DFT results

## CrCo2Te4 (space group C2/m)
DFT-r2SCAN results
density of states within about 0.2 eV of the Fermi energy: 0.355 states/eV per atom
DOS spin polarization near EF: 67.88 %
largest atomic spin magnetic moment: 2.976 μB

## Lu4FeMg3 (space group P4/mmm), same cell size and shape as Lu4FeZn3
r2SCAN+rVV10 results
density of states within about 0.2 eV of the Fermi energy: 0.724 states/eV per atom